r²SCAN+rVV10 run on Lu-doped wurtzite GaN with Lu on 33.3% of cation sites, (0001) film, εxx = εyy = +3%, single SQS cell (Ga32Lu16N48) finished: average first-shell bond length of Lu = 2.202 Å